DFT results

DFT-r2SCAN predicts that Na3Sm2YS6 (sodium samarium yttrium sulfide) [C2/m, No. 12] has a distance to the next valence band of 0.00 eV.